Task: estimate the hybrid DFT (HSE06) result for monoclinic RbKCu4Cl4I2 (Pm).
Answer: K-site bond length averaged over the 6 nearest neighbours 3.318 Å